Relaxed structures from a DFT study of Sr on Zr's site in ZrO2 (P21/c)

They can include metastable forms and reference structures, such as a clean host or a free molecule. Learned potentials proposed many of the starting structures, and made any amorphous part.

A periodic cell (O96SrZr47, charge -1, net moment 1 μB), relaxed in HSE06:
144
Lattice="-4.2917 -10.4497 -5.2508 4.2917 -10.4497 5.2508 -11.1685 5.2249 5.2802" pbc="T T T"
Zr -3.376 -10.23 -3.727
O -4.962 -9.123 -2.696
O -4.511 -11.791 -2.459
O -4.492 -6.6 -2.5
O -2.627 -14.786 -1.82
O -7.78 -9.556 -1.821
O -2.608 -9.55 -1.84
O -2.651 -4.401 -1.816
Zr -6.059 -10.674 -1.51
Zr -6.056 -5.456 -1.527
Zr -3.83 -13.279 -1.096
Zr -8.966 -8.056 -1.081
Zr -3.818 -8.076 -1.087
O -2.075 -17.435 -0.806
O -7.257 -12.175 -0.79
O -2.13 -12.161 -0.789
O -12.394 -6.951 -0.781
O -7.244 -6.96 -0.791
O -2.097 -6.954 -0.782
O -0.219 -9.195 -0.156
O -5.391 -14.4 -0.112
O -0.237 -14.385 -0.136
O -10.525 -9.183 -0.101
O -5.372 -9.188 -0.092
O -10.504 -3.959 -0.105
O -5.416 -3.977 -0.103
O -0.219 -3.981 -0.117
O -0.1 -19.468 0.039
O -4.933 -11.721 0.15
O -10.068 -6.495 0.141
O -4.918 -6.511 0.12
O -3.068 -13.952 0.811
O -8.2 -8.724 0.817
O -3.027 -8.75 0.803
O -13.244 -3.558 0.81
O -8.209 -3.48 0.836
O -3.095 -3.551 0.865
Zr -1.285 -18.073 1.127
Zr -1.346 -12.868 1.099
Zr -6.5 -12.844 1.113
Zr -11.641 -7.622 1.11
Zr -6.487 -7.624 1.111
Zr -1.348 -7.582 1.081
Zr -11.621 -2.397 1.132
Zr -6.49 -2.386 1.121
Zr -1.356 -2.405 1.09
Zr 0.906 -10.295 1.377
Zr 0.926 -15.446 1.52
Zr -9.389 -5.009 1.544
Zr -4.279 -5.019 1.533
Zr 0.923 -4.988 1.52
Zr -4.242 0.228 1.538
Zr -4.246 -15.436 1.565
Zr -9.395 -10.232 1.551
Zr -4.232 -10.241 1.55
O -2.541 -16.562 1.831
O -2.534 -11.357 1.85
O -7.675 -11.339 1.845
O -7.658 -6.093 1.816
O -2.544 -6.127 1.84
O -7.679 -0.871 1.84
O -2.531 -0.88 1.83
O -12.822 -6.131 1.862
O -0.674 -14.377 2.488
O -5.804 -14.317 2.527
O -0.7 -9.151 2.48
O -10.958 -9.095 2.528
O -5.796 -9.11 2.524
O -10.939 -3.882 2.526
O -5.821 -3.878 2.521
O -0.661 -3.894 2.511
O -5.814 1.35 2.528
O -0.222 -11.85 2.713
O -5.35 -6.585 2.746
O -5.35 -17.019 2.774
O -5.348 -11.788 2.774
O -10.492 -11.723 2.79
O -10.489 -6.569 2.755
O -0.225 -6.567 2.762
O -10.494 -1.345 2.781
O -5.359 -1.337 2.76
O 1.163 -9.567 3.343
O -8.625 -9.569 3.432
O -3.459 -9.563 3.442
O -8.644 0.908 3.44
O -8.617 -14.786 3.451
O -3.483 -14.785 3.45
O -8.639 -4.357 3.461
O -3.511 -4.355 3.45
Zr -6.904 -10.664 3.747
Zr -1.738 -10.695 3.741
Zr -12.082 -5.465 3.724
Zr -6.911 -5.454 3.738
Zr -1.8 -5.418 3.729
Zr -12.068 -0.217 3.748
Zr -6.934 -0.204 3.737
Zr -6.921 -15.891 3.751
Zr -12.06 -10.654 3.757
Zr -9.788 -13.264 4.188
Zr -4.671 -13.273 4.177
Zr 0.478 -13.317 4.175
Zr -9.811 -8.069 4.157
Zr -4.666 -8.059 4.161
Zr -9.813 -2.835 4.172
Zr -4.685 -2.834 4.171
Zr -9.866 2.438 4.168
Zr 0.414 -7.91 4.266
O -8.074 -7.001 4.4
O 2.148 -12.374 4.511
O -8.089 -12.153 4.485
O -2.95 -12.174 4.471
O -2.946 -6.957 4.465
O -8.108 -1.717 4.459
O -6.228 -9.182 5.148
O -6.246 -3.955 5.133
O -1.106 -9.157 5.168
O -10.973 -6.527 5.339
O -5.772 -6.48 5.341
O -10.934 -11.662 5.402
O -5.765 -11.713 5.397
O -0.632 -11.712 5.381
O -0.655 -6.463 5.411
O -10.935 -1.277 5.408
O -5.781 -1.265 5.391
O -10.864 3.884 5.51
O 1.274 -8.74 6.042
O -9.059 -8.749 6.053
O -3.927 -8.711 6.074
O -9.063 -3.492 6.083
O -3.906 -3.501 6.052
O -9.04 1.697 6.068
Zr -7.333 -7.598 6.361
Zr -2.23 -7.614 6.39
Zr -7.336 -2.37 6.372
Zr -5.115 -10.217 6.811
Zr -5.12 -5.006 6.804
O -8.605 -6.132 6.889
O -8.54 -11.364 7.113
O -3.361 -6.081 7.087
O -8.541 -0.888 7.115
O -6.544 -3.738 7.728
O -6.709 -9.131 7.782
O -6.109 -6.639 7.909
Sr -7.868 -5.321 9.035

A periodic cell (O96SrZr47), relaxed in HSE06:
144
Lattice="-4.2917 -10.4497 -5.2508 4.2917 -10.4497 5.2508 -11.1685 5.2249 5.2802" pbc="T T T"
Zr -3.367 -10.208 -3.703
O -4.965 -9.128 -2.699
O -4.518 -6.591 -2.511
O -4.503 -11.811 -2.417
O -7.775 -9.57 -1.851
O -2.608 -14.784 -1.827
O -2.618 -9.546 -1.836
O -2.692 -4.45 -1.786
Zr -6.063 -10.659 -1.509
Zr -6.086 -5.47 -1.535
Zr -3.804 -13.298 -1.053
Zr -8.971 -8.074 -1.089
Zr -3.841 -8.065 -1.093
O -2.089 -17.403 -0.787
O -7.264 -12.154 -0.798
O -2.132 -12.151 -0.781
O -2.117 -6.97 -0.804
O -12.437 -6.931 -0.756
O -7.266 -6.942 -0.779
O -5.365 -3.948 -0.163
O -5.391 -14.408 -0.107
O -0.234 -14.362 -0.132
O -10.534 -9.187 -0.108
O -5.413 -9.185 -0.106
O -0.261 -9.141 -0.135
O -10.499 -3.957 -0.1
O -0.264 -3.957 -0.107
O -0.074 -19.456 0.057
O -10.088 -6.505 0.146
O -4.935 -6.475 0.119
O -4.952 -11.719 0.161
O 0.183 -1.381 0.246
O -2.989 -3.357 0.625
O -3.06 -13.962 0.812
O -8.192 -8.747 0.783
O -3.117 -8.697 0.806
O -13.224 -3.58 0.809
O -8.173 -3.518 0.802
Zr -1.318 -18.067 1.107
Zr -6.51 -12.842 1.114
Zr -1.366 -12.822 1.078
Zr -11.653 -7.623 1.122
Zr -6.488 -7.609 1.113
Zr -1.401 -7.579 1.087
Zr -11.61 -2.402 1.14
Zr -6.479 -2.379 1.093
Zr -1.236 -2.472 1.259
Zr 0.929 -15.477 1.513
Zr -9.401 -10.22 1.547
Zr -4.276 -10.227 1.547
Zr 0.721 -10.135 1.513
Zr -9.386 -5.008 1.543
Zr 0.946 -5.036 1.526
Zr -4.225 -4.942 1.473
Zr -4.227 0.217 1.508
Zr -4.268 -15.456 1.554
O -2.47 -0.882 1.725
O -2.553 -16.56 1.841
O -2.584 -11.338 1.831
O -2.532 -6.041 1.799
O -7.705 -11.362 1.865
O -12.854 -6.155 1.885
O -7.704 -6.158 1.876
O -7.674 -0.901 1.851
O -0.868 -9.085 2.44
O -5.812 -14.32 2.525
O -0.666 -14.331 2.479
O -10.965 -9.1 2.523
O -5.837 -9.081 2.532
O -10.942 -3.906 2.538
O -5.784 -3.872 2.471
O -5.809 1.342 2.515
O -0.624 -3.904 2.553
O -0.289 -11.782 2.713
O -5.332 -6.534 2.735
O -5.342 -1.335 2.737
O -5.352 -17.02 2.78
O -5.376 -11.78 2.778
O -10.494 -11.74 2.784
O -10.505 -6.568 2.77
O -0.237 -6.553 2.762
O -10.493 -1.377 2.786
O 2.289 -12.528 2.947
O -3.431 -4.247 3.329
O -8.606 -14.775 3.434
O -3.481 -14.772 3.433
O -8.61 -9.505 3.404
O 1.351 -9.53 3.362
O -8.606 -4.313 3.415
O -8.622 0.905 3.437
O -3.534 -9.565 3.452
Zr -6.922 -10.656 3.749
Zr -1.806 -10.641 3.731
Zr -12.072 -5.452 3.737
Zr -6.918 -5.462 3.748
Zr -1.792 -5.441 3.749
Zr -6.92 -0.221 3.739
Zr -6.925 -15.9 3.757
Zr -12.058 -10.663 3.767
Zr -12.079 -0.247 3.761
Zr 0.403 -13.323 4.012
Zr -4.675 -2.831 4.147
Zr -9.774 -13.262 4.185
Zr -4.676 -13.277 4.167
Zr -9.821 -8.051 4.182
Zr -4.698 -8.034 4.168
Zr 0.438 -8.01 4.178
Zr -9.81 -2.852 4.178
Zr -9.857 2.399 4.163
O -2.959 -12.16 4.472
O -8.103 -12.131 4.508
O -2.982 -6.926 4.454
O -8.123 -1.714 4.488
O -8.152 -6.884 4.572
O -1.111 -9.171 5.149
O -6.231 -3.963 5.108
O -6.259 -9.168 5.174
O -0.587 -11.721 5.327
O -10.932 -11.66 5.396
O -5.763 -11.713 5.399
O -10.99 -6.459 5.379
O -5.793 -6.503 5.359
O -0.672 -6.478 5.408
O -10.944 -1.272 5.408
O -5.782 -1.275 5.383
O -9.03 -8.835 6.013
O 1.256 -8.733 6.042
O -3.886 -3.544 6.004
O -3.92 -8.726 6.057
O -9.034 -3.604 6.069
O -9.058 1.678 6.059
Zr -7.339 -7.698 6.428
Zr -2.211 -7.622 6.381
Zr -7.325 -2.394 6.37
Zr -5.09 -10.238 6.804
Zr -5.103 -5.027 6.792
O -8.544 -11.384 7.127
O -3.365 -6.11 7.102
O -8.553 -0.936 7.126
O -8.831 -6.341 7.155
O -6.542 -3.775 7.719
O -6.674 -9.198 7.8
O -6.121 -6.664 7.907
Sr -7.812 -5.298 9.084

A periodic cell (O96SrZr47, charge +1, net moment 1 μB), relaxed in HSE06:
144
Lattice="-4.2917 -10.4497 -5.2508 4.2917 -10.4497 5.2508 -11.1685 5.2249 5.2802" pbc="T T T"
Zr -3.321 -10.163 -3.692
O -4.943 -9.105 -2.686
O -4.506 -6.568 -2.517
O -4.421 -11.765 -2.387
O -2.594 -14.788 -1.825
O -7.783 -9.568 -1.832
O -2.587 -9.527 -1.815
O -2.709 -4.354 -1.835
Zr -6.066 -10.662 -1.485
Zr -6.119 -5.522 -1.54
Zr -9.003 -8.086 -1.098
Zr -3.837 -8.06 -1.089
Zr -3.787 -13.309 -1.042
O -2.103 -17.391 -0.776
O -7.267 -12.155 -0.766
O -2.102 -12.165 -0.791
O -12.401 -6.951 -0.771
O -7.285 -6.991 -0.788
O -2.125 -6.931 -0.818
O -2.288 -2.163 -0.447
O -5.39 -14.414 -0.111
O -0.206 -14.378 -0.122
O -10.542 -9.202 -0.107
O -5.409 -9.198 -0.088
O -0.259 -9.13 -0.135
O -10.506 -3.959 -0.101
O -5.329 -4.017 -0.073
O -0.196 -3.953 -0.098
O -0.093 -19.49 0.034
O -10.074 -6.508 0.139
O -4.97 -6.541 0.111
O -4.939 -11.734 0.167
O -2.844 -3.13 0.51
O -3.054 -13.974 0.813
O -8.226 -8.758 0.81
O -3.11 -8.686 0.815
O -13.239 -3.528 0.821
O -8.186 -3.508 0.807
Zr -1.311 -18.084 1.095
Zr -6.503 -12.85 1.118
Zr -1.366 -12.823 1.061
Zr -6.539 -7.665 1.102
Zr -11.638 -7.621 1.125
Zr -1.391 -7.576 1.077
Zr -11.608 -2.378 1.133
Zr -6.5 -2.382 1.121
Zr -1.062 -2.343 1.295
Zr -4.269 -15.474 1.546
Zr 0.907 -15.461 1.518
Zr -4.268 -10.236 1.541
Zr 0.756 -10.134 1.481
Zr -9.391 -5.008 1.531
Zr 0.957 -5.035 1.52
Zr -4.204 0.201 1.527
Zr -9.418 -10.249 1.566
Zr -4.368 -5.133 1.583
O -2.559 -11.332 1.82
O -7.666 -6.117 1.833
O -2.542 -6.001 1.755
O -7.679 -0.901 1.847
O -2.574 -16.609 1.855
O -7.701 -11.362 1.868
O -12.801 -6.116 1.878
O -2.433 -0.874 1.852
O -0.843 -9.088 2.444
O -0.753 -14.361 2.467
O -5.805 -14.335 2.521
O -10.959 -9.099 2.53
O -5.828 -9.086 2.539
O -10.937 -3.88 2.534
O -5.825 -3.889 2.516
O -5.804 1.329 2.501
O -0.599 -3.884 2.556
O -0.255 -11.797 2.709
O -5.326 -6.544 2.723
O -0.253 -6.55 2.746
O -5.358 -17.034 2.764
O -10.498 -11.761 2.786
O -5.365 -11.793 2.771
O -10.476 -6.565 2.769
O -5.345 -1.351 2.754
O -10.511 -1.338 2.781
O 1.43 -9.484 3.283
O -3.431 -4.224 3.269
O -8.611 -14.787 3.438
O -3.49 -14.807 3.445
O -8.63 -4.327 3.425
O -8.618 0.896 3.429
O -8.636 -9.554 3.47
O -3.525 -9.59 3.456
Zr -6.919 -15.901 3.748
Zr -6.924 -10.682 3.744
Zr -1.799 -10.641 3.731
Zr -12.054 -5.44 3.735
Zr -6.952 -5.434 3.745
Zr -1.779 -5.42 3.727
Zr -6.913 -0.231 3.748
Zr -12.059 -10.673 3.771
Zr -12.1 -0.195 3.756
Zr 0.23 -13.345 4.01
Zr -9.797 -13.279 4.18
Zr -4.672 -13.289 4.161
Zr -4.668 -8.062 4.171
Zr -9.819 -8.036 4.168
Zr 0.445 -8.028 4.154
Zr -9.823 -2.825 4.169
Zr -4.671 -2.835 4.162
Zr -9.813 2.39 4.162
O -2.929 -12.207 4.447
O -2.974 -6.923 4.421
O -8.093 -12.16 4.492
O -8.085 -6.958 4.465
O -8.12 -1.716 4.478
O -1.094 -9.179 5.136
O -6.236 -3.966 5.131
O -6.243 -9.19 5.167
O -5.761 -6.493 5.33
O -10.934 -11.675 5.399
O -5.754 -11.718 5.395
O -0.637 -11.735 5.357
O -10.966 -6.455 5.369
O -0.667 -6.485 5.392
O -10.947 -1.27 5.399
O -5.784 -1.286 5.397
O -10.817 3.897 5.545
O 1.281 -8.789 6.005
O -3.919 -8.727 6.047
O -9.032 -3.596 6.033
O -3.88 -3.56 6.003
O -9.08 -8.642 6.129
O -9.03 1.683 6.068
Zr -7.241 -7.687 6.341
Zr -2.201 -7.621 6.368
Zr -7.331 -2.415 6.378
Zr -5.095 -10.247 6.81
Zr -5.108 -5.021 6.805
O -8.534 -11.305 7.089
O -8.783 -6.396 7.055
O -3.374 -6.124 7.095
O -8.55 -0.944 7.126
O -6.576 -3.808 7.739
O -6.684 -9.157 7.791
O -6.162 -6.663 7.89
Sr -7.867 -5.414 9.127

A periodic cell (O96SrZr47, charge +2, net moment 2 μB), relaxed in HSE06:
144
Lattice="-4.2917 -10.4497 -5.2508 4.2917 -10.4497 5.2508 -11.1685 5.2249 5.2802" pbc="T T T"
Zr -3.335 -10.162 -3.706
O -4.944 -9.099 -2.682
O -4.495 -6.572 -2.512
O -4.424 -11.76 -2.397
O -2.604 -14.807 -1.808
O -7.782 -9.563 -1.829
O -2.589 -9.521 -1.827
O -2.709 -4.356 -1.836
Zr -6.066 -10.658 -1.483
Zr -6.118 -5.525 -1.538
Zr -9.004 -8.079 -1.093
Zr -3.829 -8.062 -1.082
Zr -3.799 -13.303 -1.044
O -2.086 -17.431 -0.798
O -7.266 -12.151 -0.767
O -2.111 -12.17 -0.796
O -7.278 -6.995 -0.788
O -12.406 -6.948 -0.774
O -2.112 -6.92 -0.805
O -2.299 -2.154 -0.454
O -0.257 -9.145 -0.153
O -5.397 -14.415 -0.106
O -0.198 -14.379 -0.125
O -10.545 -9.196 -0.099
O -5.379 -9.196 -0.079
O -10.511 -3.955 -0.099
O -5.337 -4.019 -0.073
O -0.202 -3.947 -0.1
O -0.109 -19.489 0.028
O -10.074 -6.502 0.134
O -4.961 -6.543 0.112
O -4.934 -11.733 0.167
O -2.855 -3.117 0.507
O -3.067 -13.965 0.821
O -8.222 -8.753 0.816
O -3.052 -8.699 0.823
O -13.254 -3.518 0.82
O -8.192 -3.497 0.817
Zr -1.291 -18.083 1.117
Zr -6.505 -12.844 1.118
Zr -1.376 -12.845 1.056
Zr -6.534 -7.664 1.107
Zr -11.636 -7.621 1.115
Zr -1.379 -7.538 1.058
Zr -11.613 -2.379 1.128
Zr -6.504 -2.38 1.127
Zr -1.071 -2.337 1.287
Zr 0.777 -10.215 1.355
Zr 0.905 -15.464 1.518
Zr -4.249 -10.24 1.549
Zr -9.39 -5.008 1.528
Zr 0.964 -5.02 1.523
Zr -4.213 0.203 1.539
Zr -4.271 -15.456 1.572
Zr -9.412 -10.248 1.563
Zr -4.379 -5.127 1.577
O -2.541 -5.99 1.746
O -2.573 -16.606 1.846
O -2.534 -11.324 1.827
O -7.659 -6.109 1.83
O -2.437 -0.862 1.849
O -7.694 -11.354 1.868
O -12.814 -6.112 1.859
O -7.68 -0.894 1.85
O -0.76 -14.385 2.463
O -5.809 -14.324 2.531
O -10.963 -9.105 2.531
O -5.806 -9.085 2.544
O -0.722 -9.144 2.458
O -10.939 -3.878 2.526
O -5.831 -3.884 2.52
O -5.812 1.333 2.518
O -0.6 -3.878 2.555
O -0.25 -11.839 2.678
O -10.483 -6.571 2.748
O -5.321 -6.54 2.725
O -5.366 -17.028 2.767
O -10.494 -11.759 2.781
O -5.351 -11.784 2.773
O -0.275 -6.556 2.759
O -10.513 -1.338 2.783
O -5.347 -1.343 2.752
O 1.148 -9.573 3.328
O -3.436 -4.21 3.258
O -8.62 -14.778 3.437
O -8.643 -4.336 3.441
O -8.629 0.899 3.438
O -3.491 -14.806 3.454
O -8.635 -9.557 3.475
O -3.477 -9.569 3.454
Zr -6.918 -10.681 3.746
Zr -12.075 -5.445 3.7
Zr -6.948 -5.431 3.746
Zr -1.806 -5.393 3.721
Zr -12.092 -0.177 3.75
Zr -6.927 -15.893 3.751
Zr -12.046 -10.66 3.762
Zr -1.776 -10.667 3.752
Zr -6.922 -0.222 3.75
Zr 0.228 -13.358 4.001
Zr -9.814 -8.036 4.149
Zr -9.799 -13.275 4.18
Zr -4.678 -13.282 4.169
Zr -4.659 -8.061 4.168
Zr -9.823 -2.819 4.157
Zr -4.677 -2.824 4.167
Zr -9.827 2.409 4.159
Zr 0.412 -7.898 4.275
O -2.927 -12.205 4.45
O -2.968 -6.911 4.43
O -8.092 -12.158 4.489
O -8.083 -6.958 4.455
O -8.123 -1.726 4.481
O -6.242 -3.958 5.137
O -6.24 -9.187 5.165
O -1.109 -9.157 5.16
O -10.974 -6.478 5.323
O -5.758 -6.487 5.331
O -10.942 -11.672 5.399
O -5.754 -11.716 5.396
O -0.638 -11.728 5.352
O -0.667 -6.475 5.411
O -10.936 -1.267 5.404
O -5.785 -1.279 5.393
O -10.851 3.92 5.514
O 1.289 -8.777 6.013
O -3.886 -3.552 6.004
O -3.93 -8.72 6.056
O -9.089 -8.612 6.143
O -9.032 -3.618 6.076
O -9.046 1.702 6.078
Zr -7.232 -7.677 6.338
Zr -2.228 -7.623 6.391
Zr -7.324 -2.405 6.378
Zr -5.099 -10.246 6.814
Zr -5.12 -5.012 6.811
O -8.774 -6.387 7.031
O -8.531 -11.293 7.085
O -3.389 -6.116 7.102
O -8.547 -0.935 7.123
O -6.685 -9.146 7.789
O -6.603 -3.803 7.751
O -6.191 -6.64 7.902
Sr -7.935 -5.374 9.116

A periodic cell (O96SrZr47, charge +1, net moment 1 μB), relaxed in HSE06:
144
Lattice="-4.2917 -10.4497 -5.2508 4.2917 -10.4497 5.2508 -11.1685 5.2249 5.2802" pbc="T T T"
Zr -3.328 -10.16 -3.706
O -4.945 -9.109 -2.686
O -4.511 -6.59 -2.504
O -4.431 -11.76 -2.392
O -2.7 -4.338 -1.857
O -2.618 -14.805 -1.807
O -7.785 -9.562 -1.835
O -2.581 -9.512 -1.832
Zr -6.069 -10.657 -1.484
Zr -6.115 -5.525 -1.545
Zr -9.006 -8.076 -1.1
Zr -3.825 -8.064 -1.082
Zr -3.804 -13.3 -1.041
O -2.089 -17.442 -0.812
O -7.27 -12.153 -0.776
O -2.125 -12.154 -0.789
O -7.278 -6.992 -0.795
O -12.401 -6.941 -0.769
O -2.118 -6.918 -0.786
O -2.302 -2.152 -0.455
O -0.233 -9.161 -0.156
O -5.401 -14.417 -0.11
O -0.243 -14.382 -0.14
O -10.548 -9.192 -0.108
O -5.379 -9.195 -0.081
O -10.507 -3.957 -0.104
O -5.336 -4.024 -0.076
O -0.205 -3.941 -0.095
O -0.104 -19.479 0.03
O -10.068 -6.501 0.133
O -4.964 -6.547 0.119
O -4.944 -11.732 0.17
O -2.854 -3.121 0.502
O -3.074 -13.959 0.822
O -8.216 -8.758 0.791
O -3.044 -8.713 0.821
O -13.241 -3.537 0.801
O -8.195 -3.495 0.82
Zr -1.293 -18.087 1.114
Zr -6.514 -12.847 1.115
Zr -1.371 -12.84 1.054
Zr -6.538 -7.662 1.104
Zr -11.638 -7.614 1.118
Zr -1.357 -7.569 1.058
Zr -11.615 -2.377 1.133
Zr -6.513 -2.368 1.125
Zr -1.074 -2.333 1.286
Zr 0.905 -10.278 1.372
Zr 0.92 -15.459 1.494
Zr -9.412 -10.248 1.549
Zr -9.395 -5.009 1.531
Zr 0.958 -5.01 1.518
Zr -4.216 0.207 1.532
Zr -4.272 -15.454 1.566
Zr -4.25 -10.237 1.555
Zr -4.379 -5.133 1.583
O -2.574 -16.601 1.836
O -2.545 -11.329 1.836
O -7.662 -6.108 1.827
O -2.547 -6.015 1.756
O -7.69 -0.877 1.834
O -2.443 -0.862 1.848
O -7.698 -11.366 1.859
O -12.815 -6.114 1.869
O -0.756 -14.393 2.457
O -5.807 -14.318 2.526
O -0.695 -9.151 2.47
O -10.966 -9.106 2.525
O -5.809 -9.081 2.538
O -10.938 -3.872 2.522
O -5.835 -3.882 2.519
O -5.811 1.34 2.512
O -0.609 -3.875 2.552
O -0.253 -11.854 2.677
O -10.486 -6.568 2.746
O -5.329 -6.538 2.734
O -5.353 -1.338 2.742
O -5.366 -17.022 2.763
O -5.357 -11.778 2.78
O -10.495 -11.748 2.776
O -0.274 -6.557 2.754
O -10.514 -1.322 2.784
O -3.436 -4.207 3.249
O -8.61 -14.763 3.428
O 1.141 -9.605 3.363
O -8.621 -9.548 3.408
O -8.638 0.912 3.428
O -3.492 -14.805 3.451
O -3.478 -9.559 3.455
O -8.65 -4.341 3.452
Zr -6.929 -15.889 3.749
Zr -6.922 -10.668 3.749
Zr -1.768 -10.659 3.739
Zr -12.061 -5.444 3.718
Zr -1.812 -5.402 3.715
Zr -12.095 -0.18 3.749
Zr -6.932 -0.213 3.734
Zr -12.059 -10.663 3.756
Zr -6.958 -5.435 3.754
Zr 0.227 -13.363 3.996
Zr -9.82 -8.074 4.15
Zr -9.8 -13.27 4.176
Zr -4.678 -13.278 4.169
Zr -4.686 -8.063 4.186
Zr -9.826 -2.812 4.165
Zr -4.686 -2.825 4.162
Zr -9.833 2.418 4.153
Zr 0.405 -7.913 4.256
O -2.927 -12.205 4.447
O -8.109 -6.965 4.438
O -2.986 -6.899 4.441
O -8.107 -12.134 4.501
O -8.116 -1.712 4.462
O -6.251 -3.954 5.134
O -6.241 -9.187 5.16
O -1.116 -9.154 5.16
O -0.64 -11.725 5.348
O -10.971 -6.503 5.326
O -5.796 -6.486 5.343
O -10.948 -11.673 5.392
O -5.761 -11.718 5.4
O -0.667 -6.477 5.402
O -10.942 -1.259 5.4
O -5.782 -1.278 5.378
O -10.849 3.922 5.525
O -9.06 -8.775 6.028
O 1.281 -8.77 6.017
O -3.89 -3.561 5.991
O -3.928 -8.715 6.057
O -9.055 -3.518 6.074
O -9.046 1.709 6.083
Zr -7.355 -7.604 6.369
Zr -2.231 -7.615 6.385
Zr -7.329 -2.394 6.37
Zr -5.132 -10.218 6.805
Zr -5.135 -5.02 6.814
O -8.672 -6.211 6.998
O -8.555 -11.353 7.126
O -3.386 -6.107 7.1
O -8.542 -0.908 7.111
O -6.591 -3.784 7.748
O -6.72 -9.131 7.789
O -6.139 -6.643 7.932
Sr -7.918 -5.378 9.097

A periodic cell (O96SrZr47, charge +1, net moment 1 μB), relaxed in HSE06:
144
Lattice="-4.2917 -10.4497 -5.2508 4.2917 -10.4497 5.2508 -11.1685 5.2249 5.2802" pbc="T T T"
Zr -3.358 -10.201 -3.704
O -4.961 -9.124 -2.708
O -4.514 -6.581 -2.52
O -4.499 -11.811 -2.434
O -7.771 -9.564 -1.866
O -2.602 -14.782 -1.834
O -2.611 -9.535 -1.843
O -2.676 -4.354 -1.83
Zr -6.059 -10.658 -1.522
Zr -6.106 -5.492 -1.548
Zr -3.8 -13.296 -1.064
Zr -8.98 -8.08 -1.093
Zr -3.844 -8.055 -1.102
O -2.079 -17.419 -0.804
O -2.121 -12.154 -0.783
O -7.26 -12.149 -0.8
O -12.453 -6.923 -0.763
O -7.282 -6.947 -0.778
O -2.134 -6.922 -0.803
O -5.386 -14.408 -0.112
O -0.209 -14.347 -0.126
O -10.54 -9.186 -0.105
O -5.408 -9.186 -0.12
O -0.273 -9.131 -0.137
O -10.504 -3.956 -0.104
O -5.418 -3.979 -0.132
O -0.268 -3.948 -0.125
O -0.05 -19.435 0.062
O -4.942 -11.72 0.146
O -10.1 -6.508 0.145
O -4.94 -6.485 0.106
O 0.169 -1.372 0.224
O -3.01 -3.381 0.631
O -3.059 -13.968 0.804
O -8.19 -8.758 0.77
O -3.108 -8.693 0.793
O -13.21 -3.571 0.807
O -8.184 -3.523 0.802
Zr -1.314 -18.062 1.1
Zr -6.499 -12.838 1.106
Zr -1.377 -12.83 1.083
Zr -11.658 -7.623 1.12
Zr -6.492 -7.616 1.101
Zr -1.402 -7.563 1.078
Zr -11.605 -2.394 1.14
Zr -6.504 -2.388 1.119
Zr -1.242 -2.474 1.248
Zr -4.274 -15.459 1.546
Zr 0.933 -15.451 1.506
Zr -9.402 -10.214 1.55
Zr -4.268 -10.227 1.521
Zr 0.675 -10.125 1.505
Zr -9.393 -5.012 1.544
Zr -4.233 -4.966 1.495
Zr 0.95 -5.037 1.52
Zr -4.225 0.214 1.511
O -2.478 -0.896 1.721
O -2.567 -16.579 1.836
O -2.577 -11.335 1.822
O -2.533 -6.045 1.808
O -7.705 -11.362 1.868
O -12.853 -6.153 1.885
O -7.715 -6.177 1.893
O -7.68 -0.908 1.866
O -0.862 -9.078 2.439
O -5.818 -14.323 2.519
O -0.7 -14.348 2.489
O -10.963 -9.094 2.528
O -5.82 -9.082 2.512
O -10.938 -3.902 2.54
O -5.79 -3.876 2.487
O -0.623 -3.904 2.543
O -5.813 1.336 2.513
O -0.308 -11.802 2.734
O -5.325 -6.532 2.713
O -5.35 -1.336 2.748
O -5.359 -17.023 2.774
O -5.367 -11.784 2.762
O -10.488 -11.727 2.786
O -10.504 -6.563 2.78
O -0.227 -6.557 2.754
O -10.496 -1.369 2.784
O 2.227 -12.49 3.152
O 1.365 -9.572 3.335
O -3.435 -4.259 3.342
O -8.61 -14.775 3.428
O -3.49 -14.778 3.425
O -3.522 -9.573 3.434
O -8.588 -9.473 3.403
O -8.597 -4.298 3.404
O -8.623 0.907 3.437
Zr -6.91 -10.662 3.723
Zr -1.817 -10.652 3.737
Zr -12.076 -5.45 3.735
Zr -6.91 -5.44 3.732
Zr -1.774 -5.439 3.745
Zr -12.075 -0.235 3.748
Zr -6.926 -15.899 3.754
Zr -12.054 -10.659 3.763
Zr -6.919 -0.22 3.752
Zr 0.281 -13.346 4.084
Zr -4.651 -8.031 4.125
Zr -4.667 -2.825 4.149
Zr -4.68 -13.285 4.161
Zr -9.755 -13.239 4.184
Zr -9.813 -8.039 4.188
Zr 0.45 -8.028 4.167
Zr -9.81 -2.854 4.177
Zr -9.859 2.403 4.154
O -2.954 -6.939 4.44
O -2.961 -12.169 4.477
O -8.095 -12.115 4.509
O -8.128 -1.717 4.494
O -8.164 -6.817 4.642
O -6.227 -9.164 5.138
O -1.1 -9.186 5.144
O -6.225 -3.963 5.114
O -0.608 -11.745 5.349
O -5.744 -6.503 5.311
O -5.758 -11.707 5.392
O -10.934 -11.643 5.392
O -10.978 -6.452 5.399
O -0.658 -6.49 5.399
O -10.944 -1.267 5.399
O -5.785 -1.272 5.388
O -8.994 -8.801 6.023
O 1.273 -8.755 6.016
O -3.917 -8.729 6.045
O -3.879 -3.534 6.005
O -9.066 1.684 6.046
O -9.034 -3.645 6.072
Zr -7.202 -7.728 6.31
Zr -2.205 -7.626 6.378
Zr -7.326 -2.39 6.367
Zr -5.071 -10.248 6.804
Zr -5.085 -5.009 6.782
O -8.549 -11.366 7.126
O -3.371 -6.116 7.094
O -8.55 -0.936 7.123
O -8.935 -6.596 7.302
O -6.529 -3.757 7.714
O -6.662 -9.184 7.775
O -6.178 -6.652 7.852
Sr -7.76 -5.225 9.092
